Relaxed structures from a DFT study of Fe on In's site at the intrinsic stacking fault on (111) in InAs (F-43m)

They can include metastable forms, forms that only their symmetry keeps from distorting, and reference structures, such as a clean host or a free molecule. Many lattices were held, and may come from another functional. Learned potentials proposed many of the starting structures, and made any amorphous part.

A periodic cell with the fault and a point defect at one site (96 As, 1 Fe and 95 In atoms, net moment 5 μB), relaxed in r2SCAN:
192
Lattice="13.0058 -7.5089 0 0 15.0178 0 0 0 28.3332" pbc="T T T"
As 10.838 -3.755 2.642
As 0.013 0.007 2.611
As 4.322 0.008 2.611
As 8.668 0.002 2.639
As 13.004 -0.004 2.639
As 2.168 3.739 2.611
As 6.504 3.755 2.644
As 10.842 3.754 2.639
As 4.336 7.506 2.639
As 8.672 7.511 2.639
As 2.168 11.263 2.642
As 6.499 11.263 2.639
In 8.67 -5.004 3.526
In 10.835 -1.252 3.526
In 2.168 -1.249 3.519
In 6.492 -1.245 3.507
In 0.003 2.501 3.519
In 4.333 2.501 3.52
In 8.673 2.505 3.526
In 2.168 6.244 3.507
In 6.506 6.258 3.526
In 10.849 6.263 3.507
In 0.002 10.009 3.526
In 4.334 10.009 3.526
As 8.669 -5.005 6.182
As 2.168 -1.25 6.177
As 10.837 -1.251 6.182
As 6.497 -1.248 6.168
As 0.001 2.502 6.177
As 4.335 2.502 6.177
As 8.672 2.504 6.182
As 2.168 6.251 6.168
As 6.505 6.258 6.182
As 10.844 6.261 6.168
As 0 10.01 6.182
As 4.336 10.01 6.182
In 10.839 -6.257 7.063
In 4.335 -2.502 7.063
In 8.666 -2.5 7.061
In 2.168 1.252 7.066
In 6.503 1.252 7.063
In 10.839 1.252 7.07
In 0.001 5.005 7.063
In 4.336 5.005 7.063
In 8.677 5.009 7.061
In 2.168 8.754 7.061
In 6.504 8.76 7.07
In 0.001 12.515 7.063
As 10.839 -6.258 9.72
As 4.336 -2.503 9.72
As 8.669 -2.502 9.718
As 2.168 1.252 9.721
As 6.504 1.251 9.72
As 10.839 1.252 9.726
As 0.001 5.006 9.72
As 4.335 5.006 9.72
As 8.673 5.007 9.718
As 2.168 8.758 9.718
As 6.503 8.761 9.726
As 0 12.515 9.72
In 6.504 -3.753 10.615
In 10.838 -3.754 10.608
In 0.001 0 10.612
In 4.336 0 10.612
In 8.67 -0.001 10.614
In 2.168 3.755 10.612
In 6.505 3.755 10.608
In 10.839 3.756 10.614
In 0.002 7.509 10.614
In 4.335 7.509 10.614
In 8.672 7.508 10.614
In 2.168 11.263 10.608
As 6.504 -3.753 13.279
As 10.839 -3.755 13.273
As 0 0 13.276
As 4.336 0 13.276
As 8.67 -0.002 13.278
As 2.168 3.755 13.276
As 6.503 3.754 13.273
As 10.837 3.756 13.278
As 0.002 7.509 13.279
As 4.333 7.509 13.278
As 8.672 7.507 13.278
As 2.168 11.264 13.273
In 10.839 -6.257 14.167
In 4.334 -2.503 14.167
In 8.674 -2.505 14.171
In 2.168 1.251 14.164
In 6.502 1.252 14.167
In 10.838 1.251 14.163
In -0.001 5.005 14.167
In 4.335 5.005 14.167
In 8.667 5.004 14.171
In 2.168 8.764 14.172
In 6.503 8.76 14.163
In 0.001 12.514 14.167
As 10.839 -6.259 16.831
As 4.338 -2.501 16.832
As 8.681 -2.508 16.837
As 2.169 1.252 16.828
As 6.504 1.25 16.832
As 10.839 1.251 16.826
As 0.003 5.007 16.831
As 4.335 5.007 16.832
As 8.662 5.001 16.837
As 2.168 8.772 16.837
As 6.504 8.76 16.826
As -0.001 12.516 16.832
In 6.507 -3.755 17.712
In 10.851 -3.76 17.729
In 0.003 0.001 17.716
In 4.335 0.002 17.717
In 8.674 -0.002 17.712
In 6.494 3.749 17.73
In 2.169 3.753 17.717
In 10.836 3.754 17.712
In 0.002 7.512 17.712
In 4.335 7.512 17.712
In 8.669 7.507 17.712
In 2.169 11.277 17.729
As 6.507 -3.755 20.367
As 10.858 -3.766 20.39
As 0.002 0.001 20.373
As 4.334 0.001 20.373
As 8.674 -0.003 20.367
As 6.484 3.743 20.391
As 2.168 3.752 20.373
As 10.835 3.753 20.367
As 0.001 7.512 20.367
As 4.334 7.513 20.367
As 8.668 7.506 20.367
As 2.168 11.286 20.39
In 6.503 -1.251 21.249
In 2.168 6.257 21.249
In 10.839 6.257 21.248
In 8.675 -5.007 21.251
In 10.842 -1.254 21.251
In 2.169 -1.227 21.297
In 0.022 2.491 21.296
In 4.315 2.491 21.297
In 8.668 2.501 21.252
In 6.5 6.256 21.252
In 0.002 10.016 21.251
In 4.335 10.016 21.252
As 8.693 -5.014 23.906
As 6.5 -1.25 23.903
As 10.857 -1.266 23.906
As 8.649 2.494 23.907
As 6.485 6.242 23.907
As 2.168 6.254 23.902
As 10.84 6.258 23.902
As 0.005 10.035 23.906
As 4.332 10.035 23.906
As 2.167 -1.071 23.967
As 0.156 2.412 23.966
As 4.179 2.412 23.968
In 10.888 -6.252 24.778
In 4.304 -2.463 24.778
In 8.673 -2.504 24.782
Fe 2.167 1.251 24.777
In 6.453 1.258 24.778
In 10.839 1.251 24.784
In 0.019 4.959 24.778
In 4.316 4.96 24.779
In 8.669 5.005 24.783
In 2.169 8.762 24.783
In 6.504 8.76 24.784
In 0.03 12.554 24.778
As 2.168 1.251 27.237
As 10.846 -6.256 27.433
As 4.331 -2.498 27.434
As 8.671 -2.503 27.437
As 6.496 1.253 27.434
As 10.838 1.251 27.438
As 0.003 4.999 27.433
As 4.334 4.999 27.434
As 8.671 5.006 27.438
As 2.168 8.76 27.437
As 6.503 8.76 27.438
As 0.005 12.52 27.433
In 6.5 -3.751 28.316
In 10.84 -3.755 28.32
In 0.034 0.019 28.279
In 4.302 0.02 28.279
In 8.666 0.001 28.316
In 2.168 3.715 28.279
In 6.502 3.754 28.321
In 10.842 3.758 28.316
In 0.002 7.504 28.317
In 4.334 7.504 28.316
In 8.676 7.51 28.316
In 2.168 11.265 28.32

A periodic cell with the fault and a point defect at one site (96 As, 1 Fe and 95 In atoms, net moment 5 μB), relaxed in r2SCAN:
192
Lattice="13.0058 -7.5089 0 0 15.0178 0 0 0 28.3332" pbc="T T T"
As 10.836 -3.752 2.644
As 0 0.001 2.647
As 4.335 0.001 2.646
As 8.672 0 2.65
As 2.167 3.756 2.646
As 6.504 3.757 2.645
As 2.167 11.262 2.644
As 6.505 -3.754 2.651
As 10.836 3.755 2.65
As 0 7.512 2.651
As 4.335 7.512 2.65
As 8.669 7.509 2.65
In 8.673 -5.006 3.538
In 13.003 -5.003 3.53
In 2.168 -1.253 3.53
In 10.841 -1.252 3.538
In 6.503 -1.25 3.533
In 4.337 2.505 3.53
In 8.668 2.502 3.538
In 2.168 6.258 3.533
In 6.5 6.258 3.538
In 10.838 6.259 3.534
In -0.001 10.016 3.538
In 4.335 10.016 3.538
As 13.001 -5.006 6.186
As 6.502 -1.253 6.19
As 10.842 -1.254 6.196
As 4.334 2.503 6.186
As 8.662 2.499 6.196
As 13.002 2.509 6.196
As 2.165 6.258 6.19
As 6.494 6.254 6.196
As 10.835 6.257 6.19
As 4.334 10.018 6.196
As 8.673 10.007 6.196
As 2.165 13.764 6.186
In 4.333 -2.495 7.085
In 8.67 -2.504 7.074
In 6.493 1.246 7.085
In 2.165 1.251 7.061
In 10.836 1.251 7.077
In 0.005 5.001 7.085
In 4.325 5.002 7.085
In 8.667 5.005 7.074
In 13.003 5.014 7.086
In 2.165 8.762 7.074
In 6.501 8.76 7.077
In 10.843 8.756 7.086
As 4.332 -2.49 9.743
As 8.668 -2.505 9.727
As 2.165 1.25 9.712
As 6.486 1.243 9.743
As 10.834 1.251 9.733
As 0.01 4.997 9.743
As 4.319 4.996 9.743
As 8.668 5.004 9.727
As 13.004 5.021 9.744
As 2.164 8.759 9.727
As 6.5 8.757 9.733
As 10.85 8.752 9.745
In 10.837 -3.756 10.614
In 8.664 -0.002 10.618
In 13.004 -0.004 10.617
In 6.5 3.753 10.614
In 10.838 3.757 10.618
In 4.33 7.504 10.618
In 8.672 7.508 10.619
In 2.165 11.263 10.614
In 6.498 11.264 10.617
In 0.02 0.012 10.666
In 4.311 0.011 10.662
In 2.165 3.727 10.662
As 10.838 -3.756 13.274
As 6.483 -3.741 13.279
As 8.646 0.005 13.279
As 0.165 0.094 13.342
As 4.182 0.087 13.337
As 2.168 3.574 13.338
As 6.502 3.753 13.273
As 10.856 3.77 13.28
As 0.003 7.483 13.279
As 4.328 7.483 13.279
As 8.694 7.516 13.28
As 2.166 11.262 13.274
In 10.89 -6.263 14.155
In 4.312 -2.46 14.154
In 8.667 -2.505 14.161
In 6.454 1.247 14.156
Fe 2.18 1.255 14.169
In 10.836 1.251 14.159
In 0.028 4.963 14.154
In 4.307 4.963 14.156
In 8.672 5.006 14.162
In 2.166 8.756 14.161
In 6.501 8.757 14.159
In 0.021 12.562 14.154
As 2.168 1.25 16.625
As 10.843 -6.261 16.817
As 4.333 -2.496 16.817
As 8.673 -2.506 16.823
As 6.496 1.247 16.818
As 10.839 1.249 16.82
As 0.006 4.999 16.817
As 4.329 5 16.818
As 8.667 5.003 16.823
As 2.167 8.762 16.823
As 6.502 8.76 16.82
As 0 12.52 16.816
In 6.501 -3.752 17.7
In 10.844 -3.759 17.699
In 0.032 0.017 17.668
In 4.302 0.019 17.67
In 8.668 -0.001 17.7
In 2.169 3.714 17.67
In 6.497 3.75 17.7
In 10.839 3.756 17.699
In 0.002 7.504 17.7
In 4.334 7.504 17.7
In 8.673 7.507 17.7
In 2.167 11.268 17.699
As 0.014 0.007 20.331
As 4.324 0.007 20.332
As 2.169 3.74 20.332
As 6.501 -3.754 20.356
As 10.84 -3.755 20.355
As 8.67 0.002 20.355
As 6.504 3.754 20.356
As 10.843 3.754 20.354
As 0.001 7.506 20.356
As 4.338 7.506 20.355
As 8.674 7.512 20.355
As 2.169 11.264 20.355
In 8.672 -5.003 21.241
In 10.837 -1.253 21.24
In 2.169 -1.249 21.238
In 6.494 -1.245 21.225
In 0.003 2.502 21.238
In 4.335 2.502 21.238
In 8.673 2.506 21.24
In 2.17 6.245 21.225
In 6.507 6.257 21.24
In 10.85 6.263 21.224
In 0.004 10.01 21.241
In 4.334 10.01 21.241
As 8.672 -5.003 23.897
As 10.839 -1.25 23.897
As 2.169 -1.25 23.895
As 6.5 -1.247 23.885
As 0.003 2.504 23.895
As 4.337 2.504 23.894
As 8.674 2.505 23.897
As 2.17 6.253 23.885
As 6.507 6.259 23.897
As 10.846 6.262 23.884
As 0.003 10.012 23.897
As 4.337 10.012 23.897
In 10.84 -6.256 24.781
In 4.337 -2.501 24.78
In 8.668 -2.498 24.777
In 2.17 1.253 24.782
In 6.505 1.253 24.78
In 10.84 1.253 24.783
In 0.003 5.007 24.78
In 4.338 5.007 24.78
In 8.679 5.011 24.777
In 2.17 8.756 24.778
In 6.505 8.762 24.783
In 0.002 12.516 24.781
As 10.84 -6.256 27.438
As 4.337 -2.502 27.437
As 8.669 -2.499 27.435
As 2.169 1.253 27.438
As 6.506 1.253 27.437
As 10.84 1.253 27.44
As 0.002 5.008 27.437
As 4.338 5.009 27.437
As 8.675 5.01 27.435
As 2.169 8.759 27.435
As 6.505 8.763 27.44
As 0.001 12.516 27.438
In 6.505 -3.753 28.327
In 10.837 -3.751 28.32
In 0.002 0.002 28.324
In 4.338 0.002 28.323
In 8.673 0.002 28.326
In 2.17 3.757 28.323
In 6.507 3.758 28.321
In 10.84 3.756 28.326
In 0.002 7.511 28.327
In 4.337 7.511 28.326
In 8.672 7.511 28.326
In 2.169 11.262 28.32

A periodic cell with the fault and a point defect at one site (96 As, 1 Fe and 95 In atoms, net moment 5 μB), relaxed in r2SCAN:
192
Lattice="13.0058 -7.5089 0 0 15.0178 0 0 0 28.3332" pbc="T T T"
In 6.508 -3.757 0.001
In 6.5 3.752 0.001
In 0.001 7.514 0.001
As 8.671 0 2.647
As 4.335 7.509 2.646
As 6.512 -3.76 2.658
As 10.84 -3.754 2.654
As 0 0 2.65
As 4.335 -0.002 2.654
As 6.494 3.749 2.658
As 2.166 3.755 2.654
As 10.837 3.755 2.654
As 0 7.519 2.659
As 8.671 7.507 2.654
As 2.169 11.264 2.654
In 2.166 -1.251 3.539
In 6.506 -1.254 3.535
In 10.839 -1.248 3.535
In 0 2.501 3.539
In 8.668 2.501 3.535
In 2.168 6.26 3.535
In 6.501 6.255 3.535
In 10.84 6.258 3.539
In 4.339 10.01 3.535
In 8.682 -5.012 3.552
In 4.325 2.497 3.553
In 0 10.024 3.553
As 8.689 -5.017 6.214
As 2.165 -1.251 6.196
As 6.506 -1.255 6.19
As 10.839 -1.247 6.19
As 0 2.499 6.195
As 4.315 2.491 6.214
As 8.666 2.5 6.19
As 2.167 6.262 6.19
As 6.498 6.254 6.19
As 10.84 6.258 6.195
As 0 10.034 6.214
As 4.339 10.009 6.19
In 10.858 -6.27 7.119
In 4.335 -2.503 7.069
In 8.675 -2.506 7.076
In 2.146 1.239 7.122
In 6.498 1.249 7.076
In 10.838 1.257 7.076
In 0 5.005 7.069
In 4.331 5.003 7.076
In 8.671 5.006 7.069
In 2.168 8.765 7.076
In 6.507 8.757 7.076
In 0 12.539 7.121
As 4.334 -2.503 9.721
As 8.69 -2.517 9.73
As 6.479 1.241 9.73
As 10.841 1.276 9.73
As 0 5.005 9.721
As 4.314 4.991 9.73
As 8.67 5.005 9.721
As 2.164 8.786 9.73
As 6.525 8.75 9.73
As 10.991 -6.347 9.787
As 2.007 1.159 9.79
As 13.004 5.19 9.789
Fe 12.999 -7.506 10.613
In 6.506 -3.756 10.608
In 10.86 -3.799 10.605
In 4.282 0.003 10.604
In 8.67 0 10.613
In 2.144 3.708 10.604
In 6.499 3.752 10.608
In 10.866 3.798 10.604
In 0 7.513 10.608
In 4.335 7.509 10.613
In 8.72 7.511 10.605
In 2.138 11.307 10.604
As -0.001 0 13.074
As 6.5 -3.753 13.27
As 10.839 -3.762 13.266
As 4.328 0.002 13.267
As 8.67 0 13.274
As 2.167 3.747 13.266
As 6.505 3.755 13.27
As 10.844 3.758 13.267
As 0 7.505 13.27
As 4.335 7.508 13.274
As 8.677 7.511 13.267
As 2.161 11.267 13.266
In 10.871 -6.277 14.124
In 2.134 1.232 14.124
In 0 12.553 14.124
In 4.33 -2.501 14.152
In 8.671 -2.508 14.156
In 6.498 1.252 14.156
In 10.841 1.254 14.156
In 0 4.999 14.152
In 4.334 5.001 14.156
In 8.675 5.008 14.152
In 2.164 8.763 14.156
In 6.507 8.761 14.156
As 10.852 -6.265 16.795
As 4.338 -2.504 16.815
As 8.674 -2.504 16.819
As 2.156 1.244 16.795
As 6.501 1.25 16.819
As 10.839 1.254 16.818
As 0.001 5.008 16.815
As 4.334 5.004 16.819
As 8.67 5.005 16.815
As 2.169 8.763 16.818
As 6.506 8.759 16.819
As 0.001 12.529 16.795
In 6.506 -3.755 17.702
In 10.844 -3.762 17.692
In 0.002 0 17.713
In 4.328 0 17.691
In 8.672 0 17.702
In 2.165 3.747 17.692
In 6.503 3.754 17.702
In 10.844 3.762 17.691
In 0.001 7.511 17.702
In 4.337 7.509 17.702
In 8.68 7.509 17.691
In 2.165 11.271 17.691
As 10.84 -3.758 20.35
As 4.333 0.001 20.35
As 2.168 3.751 20.35
As 10.842 3.756 20.35
As 8.675 7.51 20.35
As 2.166 11.265 20.35
As 6.503 -3.754 20.358
As 0.001 0 20.366
As 8.672 0 20.358
As 6.504 3.755 20.358
As 0.001 7.508 20.358
As 4.336 7.509 20.358
In 8.673 -5.006 21.241
In 2.171 -1.253 21.245
In 10.839 -1.255 21.24
In 6.501 -1.249 21.24
In 0.002 2.505 21.245
In 4.336 2.503 21.241
In 8.675 2.505 21.24
In 2.169 6.254 21.24
In 6.507 6.259 21.24
In 10.838 6.256 21.245
In 0.001 10.013 21.241
In 4.334 10.014 21.24
As 8.672 -5.006 23.897
As 2.17 -1.252 23.902
As 6.503 -1.251 23.897
As 10.84 -1.253 23.897
As 0.001 2.505 23.902
As 4.336 2.503 23.897
As 8.672 2.504 23.897
As 2.168 6.256 23.897
As 6.505 6.258 23.897
As 10.838 6.257 23.902
As 0.001 10.012 23.897
As 4.336 10.013 23.898
In 10.839 -6.257 24.786
In 4.338 -2.504 24.79
In 8.672 -2.503 24.784
In 2.17 1.252 24.786
In 6.504 1.252 24.784
In 10.84 1.251 24.784
In 0.001 5.008 24.79
In 4.337 5.006 24.784
In 8.671 5.005 24.79
In 2.169 8.76 24.784
In 6.504 8.761 24.784
In 0.001 12.514 24.786
As 10.839 -6.257 27.442
As 4.339 -2.505 27.447
As 8.672 -2.504 27.441
As 2.169 1.252 27.442
As 6.503 1.252 27.441
As 10.839 1.252 27.441
As 0.001 5.009 27.447
As 4.336 5.005 27.44
As 8.669 5.004 27.447
As 2.168 8.761 27.441
As 6.504 8.76 27.441
As 0.001 12.514 27.442
In 10.839 -3.754 28.33
In 0.001 0 28.327
In 4.336 0 28.33
In 8.672 0 28.325
In 2.169 3.754 28.33
In 10.839 3.754 28.33
In 4.336 7.509 28.325
In 8.671 7.509 28.33
In 2.168 11.263 28.33

A periodic cell with the fault and a point defect at one site (96 As, 1 Fe and 95 In atoms, net moment 5 μB), relaxed in r2SCAN:
192
Lattice="13.0058 -7.5089 0 0 15.0178 0 0 0 28.3332" pbc="T T T"
As 6.498 -3.752 2.641
As 10.837 -3.753 2.642
As -0.001 0 2.645
As 4.335 0.001 2.642
As 8.669 0 2.649
As 2.167 3.756 2.642
As 6.505 3.757 2.641
As 10.837 3.754 2.642
As -0.001 7.505 2.641
As 4.334 7.509 2.649
As 8.669 7.509 2.642
As 2.167 11.263 2.642
In 8.668 -5.004 3.525
In 2.168 -1.251 3.529
In 6.501 -1.251 3.533
In 10.838 -1.252 3.533
In -0.001 2.505 3.528
In 4.337 2.505 3.525
In 8.67 2.504 3.533
In 2.166 6.257 3.533
In 6.503 6.258 3.533
In 10.836 6.257 3.528
In -0.001 10.01 3.525
In 4.334 10.013 3.533
As 8.668 -5.005 6.183
As 2.168 -1.252 6.185
As 6.502 -1.253 6.191
As 10.839 -1.251 6.191
As 0 2.504 6.185
As 4.337 2.504 6.183
As 8.669 2.504 6.191
As 2.166 6.258 6.191
As 6.503 6.256 6.191
As 10.837 6.257 6.185
As 0 10.009 6.183
As 4.336 10.013 6.191
In 10.836 -6.256 7.065
In 4.333 -2.502 7.079
In 8.673 -2.504 7.076
In 6.501 1.25 7.076
In 2.17 1.253 7.066
In 10.838 1.253 7.076
In 0 5.004 7.079
In 4.333 5.005 7.076
In 8.672 5.007 7.079
In 2.168 8.762 7.076
In 6.504 8.759 7.076
In 0 12.512 7.066
As 10.838 -6.258 9.72
As 4.332 -2.502 9.737
As 8.675 -2.506 9.733
As 6.5 1.248 9.733
As 2.169 1.251 9.72
As 10.838 1.255 9.733
As 0.001 5.001 9.737
As 4.332 5.003 9.733
As 8.674 5.006 9.737
As 2.169 8.764 9.733
As 6.507 8.757 9.733
As 0.001 12.513 9.72
In 6.504 -3.755 10.617
In 10.84 -3.763 10.628
In 0.001 -0.001 10.604
In 4.328 0.002 10.629
In 8.671 -0.001 10.62
In 2.168 3.745 10.629
In 6.504 3.753 10.617
In 10.846 3.758 10.629
In 0.001 7.508 10.617
In 4.336 7.508 10.62
In 8.679 7.511 10.628
In 2.162 11.267 10.629
As 6.503 -3.755 13.279
As 10.84 -3.771 13.295
As 0.001 0 13.262
As 4.322 0.006 13.296
As 8.672 -0.001 13.283
As 2.168 3.737 13.296
As 6.505 3.754 13.279
As 10.853 3.762 13.296
As 0.001 7.506 13.279
As 4.336 7.507 13.283
As 8.685 7.514 13.295
As 2.155 11.271 13.296
In 10.861 -6.272 14.211
In 4.334 -2.504 14.168
In 8.673 -2.508 14.167
In 2.146 1.237 14.215
In 6.5 1.249 14.168
In 10.841 1.253 14.168
In 0.001 5.003 14.168
In 4.334 5.001 14.168
In 8.672 5.005 14.168
In 2.167 8.763 14.168
In 6.507 8.759 14.167
In 0 12.54 14.213
As 4.333 -2.502 16.828
As 8.688 -2.519 16.829
As 6.482 1.244 16.83
As 10.846 1.272 16.83
As 0.002 5.001 16.828
As 4.32 4.989 16.83
As 8.675 5.007 16.828
As 2.164 8.782 16.83
As 6.525 8.754 16.829
As 10.99 -6.346 16.886
As 2.009 1.159 16.891
As 0 12.696 16.889
In 6.505 -3.755 17.708
In 10.857 -3.8 17.7
In 4.286 0.008 17.7
In 8.672 0 17.705
In 2.151 3.707 17.701
In 6.504 3.753 17.708
In 10.87 3.792 17.7
In 0.002 7.508 17.708
In 4.337 7.508 17.704
In 8.719 7.515 17.7
Fe 12.998 7.51 17.702
In 2.137 11.302 17.7
As 0.002 0 20.158
As 6.505 -3.755 20.361
As 10.842 -3.762 20.355
As 4.329 0.002 20.355
As 8.672 0 20.358
As 2.167 3.746 20.356
As 6.505 3.755 20.361
As 10.846 3.76 20.355
As 0.002 7.508 20.361
As 4.337 7.509 20.358
As 8.68 7.51 20.355
As 2.164 11.268 20.355
In 8.674 -5.007 21.243
In 10.841 -1.257 21.238
In 2.136 -1.232 21.201
In 6.5 -1.25 21.238
In 0.001 2.464 21.201
In 4.336 2.502 21.243
In 8.677 2.506 21.238
In 2.169 6.252 21.238
In 6.51 6.26 21.238
In 10.874 6.277 21.201
In 0.002 10.014 21.243
In 4.333 10.015 21.238
As 8.671 -5.005 23.898
As 10.837 -1.255 23.894
As 2.155 -1.243 23.865
As 6.501 -1.248 23.894
As 0.001 2.488 23.865
As 4.336 2.504 23.899
As 8.675 2.504 23.894
As 2.17 6.254 23.894
As 6.506 6.261 23.894
As 10.852 6.265 23.866
As 0.001 10.012 23.899
As 4.332 10.013 23.894
In 10.842 -6.258 24.775
In 4.324 -2.496 24.761
In 8.668 -2.502 24.781
In 10.84 1.249 24.781
In 2.166 1.251 24.775
In 6.506 1.254 24.781
In 0.001 4.993 24.761
In 4.339 5.007 24.781
In 8.683 5.013 24.761
In 2.167 8.758 24.781
In 6.502 8.764 24.781
In 0.001 12.518 24.775
As 10.839 -6.257 27.432
As 4.328 -2.498 27.422
As 8.668 -2.501 27.437
As 10.838 1.25 27.437
As 2.166 1.252 27.432
As 6.504 1.254 27.437
As 0 4.999 27.422
As 4.337 5.008 27.437
As 8.677 5.01 27.422
As 2.167 8.759 27.437
As 6.501 8.763 27.437
As 0 12.517 27.432
In 10.838 -3.754 28.318
In 6.496 -3.749 28.315
In 0 0.001 28.322
In 4.335 0.002 28.318
In 8.67 0.001 28.325
In 2.168 3.755 28.318
In 6.51 3.76 28.316
In 10.839 3.755 28.318
In 0 7.502 28.316
In 4.335 7.51 28.325
In 8.671 7.51 28.318
In 2.167 11.264 28.318

A periodic cell with the fault and a point defect at one site (96 As, 1 Fe and 95 In atoms, net moment 5 μB), relaxed in r2SCAN:
192
Lattice="13.0058 -7.5089 0 0 15.0178 0 0 0 28.3332" pbc="T T T"
As 0 0.002 2.445
As 6.503 -3.754 2.644
As 10.84 -3.76 2.64
As 4.329 0.002 2.64
As 8.671 0.001 2.643
As 2.166 3.749 2.64
As 6.503 3.755 2.644
As 10.843 3.761 2.64
As 0.001 7.51 2.644
As 4.336 7.51 2.643
As 8.678 7.511 2.64
As 2.163 11.27 2.639
In 8.673 -5.006 3.526
In 10.84 -1.255 3.523
In 2.134 -1.231 3.485
In 6.499 -1.249 3.522
In 0.001 2.466 3.485
In 4.334 2.503 3.526
In 8.675 2.507 3.523
In 2.167 6.254 3.523
In 6.508 6.259 3.523
In 10.872 6.278 3.486
In 0.001 10.015 3.526
In 4.332 10.017 3.522
As 2.154 -1.242 6.15
As 8.67 -5.005 6.182
As 10.837 -1.254 6.179
As 6.5 -1.248 6.178
As 0 2.489 6.15
As 4.335 2.504 6.182
As 8.674 2.505 6.179
As 2.168 6.255 6.179
As 6.505 6.261 6.178
As 10.851 6.266 6.151
As 0 10.013 6.182
As 4.332 10.014 6.178
In 4.323 -2.495 7.047
In 0 4.994 7.047
In 8.682 5.014 7.047
In 10.841 -6.257 7.059
In 8.668 -2.502 7.064
In 2.165 1.251 7.059
In 6.504 1.255 7.064
In 10.84 1.251 7.064
In 4.338 5.007 7.065
In 2.166 8.76 7.064
In 6.502 8.764 7.064
In 0 12.519 7.059
As 10.838 -6.257 9.716
As 4.329 -2.499 9.706
As 8.668 -2.501 9.72
As 2.166 1.252 9.715
As 6.503 1.253 9.72
As 10.837 1.252 9.72
As -0.001 5.001 9.707
As 4.335 5.008 9.72
As 8.675 5.01 9.707
As 2.167 8.76 9.72
As 6.501 8.762 9.72
As -0.001 12.517 9.715
In 6.497 -3.75 10.604
In 10.838 -3.754 10.607
In -0.001 0.001 10.61
In 4.334 0.001 10.607
In 8.67 0.001 10.611
In 2.166 3.755 10.607
In 6.507 3.759 10.604
In 10.838 3.757 10.607
In -0.001 7.505 10.604
In 4.335 7.51 10.611
In 8.671 7.51 10.607
In 2.167 11.265 10.607
As 6.5 -3.753 13.269
As 10.838 -3.754 13.271
As -0.001 0.001 13.273
As 4.334 0 13.271
As 8.669 0.001 13.274
As 2.165 3.755 13.271
As 6.504 3.756 13.269
As 10.836 3.756 13.271
As -0.001 7.507 13.269
As 4.334 7.51 13.274
As 8.669 7.508 13.271
As 2.167 11.265 13.271
In 10.836 -6.257 14.162
In 4.334 -2.503 14.166
In 8.668 -2.504 14.16
In 13.004 -2.502 14.166
In 2.167 1.252 14.162
In 6.5 1.253 14.161
In 10.838 1.252 14.161
In 4.334 5.005 14.161
In 8.669 5.006 14.166
In 13.004 5.005 14.162
In 2.165 8.761 14.161
In 6.502 8.762 14.161
As 10.838 -6.257 16.826
As 4.338 -2.504 16.831
As 8.671 -2.504 16.825
As 2.168 1.252 16.826
As 6.502 1.252 16.825
As 10.839 1.253 16.825
As 0 5.009 16.831
As 4.335 5.005 16.825
As 8.668 5.005 16.831
As 2.167 8.762 16.825
As 6.504 8.761 16.825
As 0 12.515 16.825
In 6.507 -3.756 17.717
In 10.839 -3.755 17.713
In 0 0 17.709
In 4.335 0.001 17.713
In 8.671 0 17.707
In 2.168 3.754 17.713
In 6.499 3.752 17.717
In 10.839 3.755 17.713
In 0 7.514 17.717
In 4.336 7.509 17.707
In 8.671 7.509 17.713
In 2.168 11.264 17.713
As 6.514 -3.761 20.374
As 10.841 -3.754 20.369
As 0.001 -0.001 20.366
As 4.336 -0.002 20.37
As 8.671 -0.001 20.362
As 6.494 3.748 20.375
As 2.167 3.755 20.369
As 10.837 3.755 20.369
As 0.001 7.52 20.374
As 4.336 7.508 20.362
As 8.671 7.507 20.37
As 2.17 11.264 20.37
In 8.683 -5.013 21.268
In 2.167 -1.251 21.255
In 6.506 -1.254 21.251
In 10.84 -1.249 21.251
In 0.001 2.501 21.255
In 4.325 2.496 21.269
In 8.669 2.501 21.251
In 2.168 6.26 21.251
In 6.501 6.255 21.251
In 10.841 6.258 21.255
In 0.001 10.025 21.269
In 4.34 10.01 21.251
As 8.691 -5.017 23.93
As 2.166 -1.25 23.913
As 6.507 -1.255 23.906
As 10.841 -1.248 23.906
As 0 2.5 23.912
As 4.316 2.491 23.931
As 8.667 2.501 23.906
As 2.168 6.261 23.906
As 6.501 6.254 23.906
As 10.841 6.259 23.912
As 0.001 10.035 23.931
As 4.34 10.01 23.906
In 10.86 -6.27 24.838
In 4.336 -2.503 24.788
In 8.676 -2.505 24.791
In 2.147 1.239 24.839
In 6.5 1.249 24.792
In 10.84 1.256 24.791
In 0.001 5.005 24.788
In 4.333 5.003 24.791
In 8.672 5.006 24.788
In 2.169 8.765 24.791
In 6.508 8.758 24.791
In 0.001 12.541 24.838
As 4.332 -2.501 27.441
As 8.689 -2.517 27.446
As 6.481 1.243 27.446
As 10.843 1.275 27.446
As 0.001 5.004 27.442
As 4.318 4.991 27.446
As 8.673 5.007 27.442
As 2.165 8.784 27.446
As 6.525 8.753 27.446
As 10.992 -6.346 27.508
As 2.008 1.16 27.51
As -0.001 12.699 27.508
Fe 13 -7.506 28.323
In 6.505 -3.755 28.322
In 10.858 -3.799 28.318
In 4.285 0.007 28.318
In 8.672 0.001 28.323
In 2.149 3.708 28.318
In 6.501 3.753 28.322
In 10.869 3.795 28.318
In 0.001 7.511 28.322
In 4.336 7.509 28.323
In 8.719 7.515 28.318
In 2.136 11.305 28.317
